Computed values

InGa2NSb2 in Cm, monoclinic
functional: DFT-HSE06
calculated band gap: 0.00 eV

CrAsSiO in Pmmn, spins parallel
functional: PBEsol+SOC
maximum local spin moment: 3.412 μB
highest atom-resolved orbital moment mL in absolute value: 0.018 μB

Nb4ZnC2As in P-6m2, +0.75% biaxial strain in the (0001) plane
functional: MACE-MPA-0 (machine-learned potential)
strain-induced change in total energy: 1.255 meV per atom
avg. in-plane stress (+ = tension): 1.801 GPa

MoTi2C in Cmcm, orthorhombic
functional: DFT (LDA)
remark: doubtful: it includes the strain energy of another functional's geometry
E_form: -0.33 eV/atom

HgMg2Zn2SeTe4 in Cm, monoclinic, -1% biaxial strain parallel to (010)
functional: DFT-PBEsol
V/N: 29.7 Å³/atom

GeSi7C2 in Imm2, orthorhombic, +1.5% shear deformation between [010] and [001]
functional: HSE12s
density of states N(E) averaged over approximately EF ± 0.2 eV: 0.043 states/eV per atom
strain-induced change in total energy: 1.260 meV per atom
shear stress: 1.724 GPa

HgCdTeSe in P4/mmm, tetragonal
functional: DFT-r2SCAN
calculated band gap: 0.00 eV

Ti2Sb2TeSe in Imm2, orthorhombic, at 1.5 GPa
functional: PET-OMat-S (machine-learned potential)
V/N: 21.9 Å³/atom

ZrGeO4 in P4/nbm, +2% biaxial strain in the (001) plane
functional: DSH
calculated band gap: 6.19 eV

Co3GaC in Pm-3m, cubic
functional: MACE-MPA-0 (machine-learned potential)
E_form: -0.12 eV/atom

corundum-type Mg4Ta2O9 in P-3c1
functional: r2SCAN0
calculated lowest direct band-gap energy E_dir: 7.022 eV

Ga4AlP3Sb2 in Imm2
functional: DFT-r2SCAN
lattice parameter a: 4.052 Å
unit cell dimension b: 4.056 Å
lattice parameter c: 28.63 Å
density: 4.533 g cm⁻³
average nearest-neighbor distance: 2.462 Å

Co3AuN in P-4m2, tetragonal
functional: MGGAC
remark: not the ground state
maximum local spin moment: 1.662 μB

YZrSbO6 in P-31m, trigonal
functional: DFT-r2SCAN
electron band mass: 0.60 m₀

C7H5F2NO in P21, monoclinic, at 4 GPa
functional: rVV10
calculated lowest direct band-gap energy E_dir: 3.452 eV

ZrTi2Pd5 in Imm2, orthorhombic
functional: DFT-PBEsol
density of states N(E) averaged over approximately EF ± 0.4 eV: 0.717 states/eV per atom